Computed values

1. Mo(110), with half a layer of O in threefold hollows (2×1), C atom (bonded to 2 H, O and C; C-O 1.44 Å, C-C 1.51 Å; one of 2 alike) of intact adsorbed Si(OEt)4, coverage 0.89 per nm²: PBEsol ΔSCF on r²SCAN+rVV10 geometries (remark: not checked against measurements; at best metastable, as a reacted form is lower; the hole is probably overscreened in this small cell) core-level C 1s binding-energy shift (relative to C bonded to 2 H, O and C in gaseous Si(OEt)4, after adding the adsorbate-free surface's work function) -0.05 eV
2. bare w-ZnO(10-10), C atom (in C9H17N2Zr; bonded to H, 2 C and Zr; one of 5 alike) of the adsorbed product of the step ZrCp(NMe2)3 → Zr(C5H5)(NMe2)2* + NMe2*, coverage 0.75 per nm²: HSE06 ΔSCF on r²SCAN+rVV10 geometries (remark: not checked against measurements; the product may have lower forms) C 1s ΔBE relative to C bonded to H, 2 C and Zr in gaseous CpZr(NMe2)3 0.65 eV
3. W(110) (clean surface), C atom (bonded to H and 2 C, and to 2 W of the surface; C-C 1.44 to 1.46 Å, C-surface W 2.54 to 2.62 Å) of intact adsorbed benzotriazole, coverage 0.88 per nm²: PBEsol ΔSCF on r²SCAN+rVV10 geometries (remark: not checked against measurements) core-level C 1s binding-energy shift (relative to C bonded to H and 2 C in gaseous benzotriazole, 1.38 and 1.41 Å from its heavy neighbours, after adding the adsorbate-free surface's work function) -1.09 eV
4. bare C54-TiSi2(001), C atom (bonded to 3 H and C; one of 6 alike) of intact adsorbed Ti(OiPr)4, coverage 0.64 per nm²: RPBE ΔSCF on r²SCAN+rVV10 geometries (remark: not checked against measurements; the thin slab distorts; the surface is metastable, as it has a lower form; the hole is probably overscreened in this small cell; a charge-transfer final state, so the main line may lie higher) core-level C 1s binding-energy shift (relative to C bonded to 3 H and C in gaseous Ti(OiPr)4, after adding the adsorbate-free surface's work function) -1.09 eV
5. adsorbate-free cubic-phase TaN(100) with structural distortion, C atom (bonded to 3 C) of intact adsorbed Ru(EtCp)2, coverage 0.65 per nm²: RPBE ΔSCF on r²SCAN+rVV10 geometries (remark: not checked against measurements; the thin slab distorts; the surface is metastable, as it has a lower form; a lower magnetic state wasn't used; partly dissociated, with a bond stretched by over 18%; the slab is probably too thin, so it may be 0.4 eV off; a bond of the surface opens) core-level C 1s binding-energy shift (relative to C bonded to 3 C and Ru in gaseous Ru(EtCp)2, after adding the adsorbate-free surface's work function) -2.57 eV
6. Ru(0001) (clean surface), C atom (bonded to 3 H and Pt; one of 3 alike) of intact adsorbed Pt(MeCp)Me3, coverage 0.99 per nm²: PBEsol ΔSCF on r²SCAN+rVV10 geometries (remark: not checked against measurements; partly dissociated, with a bond stretched by over 18%; at best metastable, as a reacted form is lower) C 1s XPS chemical shift vs. C bonded to 3 H and Pt in gas-phase (MeCp)PtMe3 (adsorbate-free surface work function added) -0.87 eV
7. pristine (10-10) facet of β-phase Si3N4, C atom (bonded to 3 H and Si; C-Si 1.83 Å; one of 2 alike) of intact adsorbed SiMe3Cl, coverage 0.76 per nm²: PBEsol ΔSCF on r²SCAN+rVV10 geometries (remark: not checked against measurements; at best metastable, as a reacted form is lower) C 1s XPS chemical shift vs. C bonded to 3 H and one Si in gas-phase TMCS -0.05 eV
8. SiO2 on 4H-SiC(0001) and (000-1), C atom (bonded to 4 Si at 1.87 to 1.88 Å; 3.2 Å from the defect's centre; 3.8 Å into the 4H-SiC from the interface at the Si face (0001) of 4H-SiC) at a C vacancy (charge 0; 6.4 Å into the 4H-SiC from the interface at the Si face (0001) of 4H-SiC) in a stack: PBEsol ΔSCF on HSE06 geometries (remark: atoms' shifts narrowly missed their lab check; one small model of the interface) defect-induced shift in the C 1s binding energy of the same atom -0.11 eV, initial-state component of the C 1s CLS vs. the same atom in the defect-free cell -0.04 eV, final-state relaxation contribution to the C 1s BE shift vs. the same atom with no defect -0.07 eV
9. Cu2O(111) (clean surface), C atom (bonded to H and 2 C) of intact adsorbed acetylacetone (enol), coverage 0.81 per nm²: PBEsol ΔSCF on r²SCAN+rVV10 geometries (remark: not checked against measurements; another termination may be more stable; the surface is metastable, as it has a lower form; includes a rearrangement of the slab; less sure, as electrons probably drifted into a level that the hole pulls down) C 1s CLS vs. gaseous acetylacetone (C site bonded to H and 2 C) -0.07 eV
10. monoclinic HfO2 (space group P21/c), C on O's site next to In on Hf's site, charge +3, on the O site with 3 Hf at 2.04 to 2.14 Å, atom: C with 3 O at 1.40 to 1.45 Å, 1 In at 2.15 Å and 2 Hf at 2.77 to 2.82 Å, part of the defect: r²SCAN ΔSCF (remark: such values missed their lab check) C 1s binding energy minus that of interstitial carbon in charge state +4 -3.14 eV, initial-state component of the C 1s XPS chemical shift, referenced to the carbon interstitial in the +4 charge state -2.36 eV, final-state screening term in ΔE_B(C 1s) relative to C_i(q = +4) -0.78 eV
11. bare NiSi(010), in the setting Pnma, whose b is the shortest axis, C atom (bonded to 3 H and C; one of 2 alike) of intact adsorbed acetylacetone (enol), coverage 0.89 per nm²: RPBE ΔSCF on r²SCAN+rVV10 geometries (remark: not checked against measurements; the thin slab distorts; the surface is metastable, as it has a lower form) core-level C 1s binding-energy shift (relative to C bonded to 3 H and C in gaseous Hacac, a mean over 2 such atoms, after adding the adsorbate-free surface's work function) -1.28 eV
12. Pt(111) (clean surface), C atom (in C3NiO3; bonded to O and Ni) of the adsorbed product of the step Ni(CO)4 → Ni(CO)3* + CO*, coverage 0.94 per nm²: r²SCAN ΔSCF on r²SCAN+rVV10 geometries (remark: not checked against measurements; the program warned about the relaxation's electronic state; the product may have lower forms) C 1s BE shift (adsorbate-free surface WF added, ref. C bound to O and Ni in Ni(CO)4 gas) -2.16 eV, initial-state part of the C 1s shift (relative to C bonded to O and Ni in gaseous Ni(CO)4, after adding the adsorbate-free surface's work function) 0.53 eV, final-state (screening) part of the C 1s shift (relative to C bonded to O and Ni in gaseous Ni(CO)4, after adding the adsorbate-free surface's work function) -2.69 eV
13. bare Rh(111), C atom (in C2H5; bonded to 3 H and C; one of 2 alike) of the adsorbed product of the step ZnEt* → Zn* + Et* (earlier: ZnEt2 dissociates at its bond to Et), coverage 1.01 per nm²: r²SCAN ΔSCF on r²SCAN+rVV10 geometries (remark: not checked against measurements; the product may have lower forms) C 1s CLS (reference: C bonded to 3 H and C in gas-phase Et2Zn, work function φ of the adsorbate-free surface added) -1.36 eV, initial-state part of the C 1s shift (relative to C bonded to 3 H and C in gaseous ZnEt2, after adding the adsorbate-free surface's work function) 1.13 eV, final-state (screening) part of the C 1s shift (relative to C bonded to 3 H and C in gaseous ZnEt2, after adding the adsorbate-free surface's work function) -2.49 eV
14. α-cristobalite SiO2(101) surface with 4.9 single silanol groups per nm², C atom (bonded to H, 2 C and La; one of 12 alike) of intact adsorbed La(iPrCp)3, coverage 0.61 per nm²: HSE06 ΔSCF on r²SCAN+rVV10 geometries (remark: not checked against measurements; less sure, as electrons probably drifted into a level that the hole pulls down) core-level C 1s binding-energy shift (relative to C bonded to H, 2 C and La in gaseous La(iPrCp)3, a mean over 12 such atoms) -0.40 eV
15. RuAl(110) (clean surface), C atom (bonded to H, 2 C and Ru; C-C 1.42 to 1.43 Å, C-Ru 2.30 Å; one of 5 alike) of intact adsorbed RuCp2, coverage 1.00 per nm²: r²SCAN ΔSCF on r²SCAN+rVV10 geometries (remark: not checked against measurements; partly dissociated, with a bond stretched by over 18%; at best metastable, as a reacted form is lower) work-function-corrected C 1s BE shift (adsorbate-free surface Φ added) relative to C bonded to H, 2 C and Ru in gas-phase Ru(C5H5)2 -0.70 eV, initial-state part of the C 1s shift (relative to C bonded to H, 2 C and Ru in gaseous RuCp2, after adding the adsorbate-free surface's work function) 1.67 eV, final-state (screening) part of the C 1s shift (relative to C bonded to H, 2 C and Ru in gaseous RuCp2, after adding the adsorbate-free surface's work function) -2.37 eV
16. F-terminated Si(100)-(2×1) (one F per dimer atom), C atom (bonded to 3 H and N; C-N 1.44 Å; one of 6 alike) of intact adsorbed Zr(NMe2)4, coverage 0.85 per nm²: PBEsol ΔSCF on r²SCAN+rVV10 geometries (remark: not checked against measurements; at best metastable, as a reacted form is lower) C 1s core-level shift (CLS) vs. gas-phase Zr(NMe2)4 C bonded to 3 H and N, mean of 8 alike atoms 0.62 eV